DFT results

HSE03 run on ScAgGa, thin film exposing the (100) face, about 9 Å thick ({11-20} on the underlying hexagonal axes), with Mg for the outermost Ag finished: work function = 4.1 eV
PBEsol run on MgYPd (Pnma), (001) face, 8.6 Å film finished: work function = 3.1 eV
PBEsol run on YPd2Sb, thin film exposing the (11-20) face, about 11 Å thick (on the ordered crystal's own axes), with Ag for the outermost Pd finished: work function = 4.3 eV
BLYP run on BaPdAg2In4 (R-3m), (10-10) face, 6.7 Å film finished: work function = 3.0 eV
r²SCAN+D3(BJ) run on Zr3TaSe8 (R-3m), freestanding sheet, 1 layer finished: work function = 5.1 eV
HSE06 run on Ag2Al (P4/nmm), (101) face, 11.1 Å film finished: work function = 4.1 eV
HSE06 run on MnPdS2 (R-3m), (11-20) face, 4.7 Å film finished: work function = 5.1 eV
HSE06 run on Rh5Cu (C2/m), (110) face, 13.6 Å film finished: work function = 4.5 eV
LDA run on NaSO2 (P2/c), (001) face, 14.4 Å film finished: work function = 4.0 eV
MS1 run on YRu2 (P63/mmc), (10-10) face, 4.5 Å film finished: work function = 3.0 eV
r2SCAN run on Ni4AgAl5 (P4/mmm), (110) surface, 8.1 Å film finished: work function = 4.7 eV
rVV10 run on Ta4Mo, thin film exposing the (001) face, about 8 Å thick ({100} on the underlying cubic axes), with Nb for the outermost Ta finished: work function = 4.3 eV
PBEsol run on Y2Pt2Bi (P4/mbm), (100) face, 15.8 Å film finished: work function = 3.4 eV
HSE06 run on Ru2RhCoAl4 (R3m), (11-20) face, 6.2 Å film finished: work function = 4.7 eV
r²SCAN+D4+SOC run on LiSrP (P-6m2), (11-20) face, 4.2 Å film finished: work function = 1.8 eV
HSE06 run on ScGeTe (P4/nmm), (100) face, 9.6 Å film finished: work function = 4.6 eV
r²SCAN+rVV10 run on L21 MnFe2Al, (110) face, 6.0 Å film (remark: not the ground state; doubtful) finished: work function = 4.8 eV
r2SCAN run on Sr2Pt2Al3 (C2/m), (100) face, 14.6 Å film finished: work function = 3.0 eV
HSE06 run on MnFeAl4 (P4/mmm), (101) face, 5.6 Å film (remark: doubtful) finished: work function = 4.3 eV
BLYP run on Zr2WGe2 (P4/mbm), (100) face, 10.2 Å film finished: work function = 3.6 eV
HSE06 run on ThAsS (P4/nmm), (100) face, 9.9 Å film finished: work function = 4.1 eV
PBEsol run on Na6CdGe2 (C2/m), (010) face, 5.2 Å film finished: work function = 2.4 eV
r2SCAN run on Hf3TiTe8, freestanding sheet finished: work function = 4.9 eV
PBEsol run on PdSe (R3m), (11-20) face, 15.9 Å film finished: work function = 5.1 eV
PBEsol run on MgSnP (P4/nmm), (100) face, 13.1 Å film finished: work function = 4.1 eV
WC run on AuCuIn4 (P4/mmm), (101) face, 11.1 Å film finished: work function = 4.0 eV
HSE06 run on BaPdSiGe2 (I4mm), (100) surface, 6.8 Å film finished: work function = 3.6 eV
r2SCAN run on CuNiO2, thin film exposing the (100) face, about 7 Å thick (on the ordered crystal's own axes) (remark: doubtful) finished: work function = 4.7 eV
r²SCAN+D3(BJ) run on Pd8InAl2 (C2/m), (100) face, 19.3 Å film finished: work function = 4.5 eV
r2SCAN run on VNiGa (P-6m2), (11-20) surface, 4.1 Å film finished: work function = 4.7 eV
SOGGA run on RuP3 (P-1), (001) face, 10.9 Å film finished: work function = 5.1 eV
r2SCAN run on Sr2MnO3F (P4/nmm), (100) surface, 5.7 Å film (remark: not the ground state) finished: work function = 2.6 eV